Simulation summary

amorphous oxide of Ga and Zn in the atomic ratio 2:1, Zn atom (bonded to 4 O; 3.80 Å from the defect) at an O vacancy (charge 0; the missing O was bonded to 3 Ga; nearest metals Ga at 1.4 Å, Ga at 1.6 Å, Ga at 2.3 Å, Zn at 3.2 Å and Ga at 3.3 Å) by r2SCAN meta-GGA (remark: such values missed their lab check; a learned potential made the glass) => electric quadrupole interaction constant C_Q(⁶⁷Zn) 31.4 MHz, asymmetry η_Q of the quadrupole coupling tensor 0.28